Formula, Space group, Case, Functional, E_surf [J/m2]
MoSi2C3, Imm2, "(0 1 0) face, film thickness 14.4 Å", PBEsol, 1.72